Simulation summary

LAK predicts that Pb2CdSeTe2 in I4/mmm (remark: doubtful: it includes the strain energy of another functional's geometry) has an E_f of -0.48 eV atom⁻¹.
r2SCANh gives Au2ZnSiS4 in Pc a calculated E_g of 2.77 eV.
DFT (LDA) gives ordered Hf0.5Zr0.5S0.25Se1.75 in P3m1 a calculated minimum direct energy gap of 1.005 eV.
DFT-PBEsol gives CuGe2As3 in Imm2 an E_f of -0.01 eV atom⁻¹.